Rh8Al5Ga3 (P1, triclinic), P1 chemical order, 50% hetero-pairs | GGA-PBEsol | V/N 14 Å3/atom
Cs2Ag2ZrSe4 (C222, orthorhombic) | HSE | V/N 33 Å3/atom
Sc3Ni2Cu (P-3m1, trigonal), (0001) biaxial strain, ε = -2.4% | PET-OMAD-S (machine-learned potential) | V/N 15 Å3/atom
SrLaPt2P2 (P-3m1, trigonal), (0001) biaxial strain, ε = -2% | MS-PBEl | V/N 21 Å3/atom